Calculated properties

Compound; Symmetry; System; Functional; Mean density of states in a window of roughly ±0.4 eV centred on E_F [states/eV per atom]
Al6PdSr2Zn; No. 148; silicon substituting for aluminum, 1 in 24; HSE12s; 0.257
CuGe2Zr; No. 129; silicon substituting for germanium (4-fold site), 1 in 16; HSE06 hybrid DFT; 0.315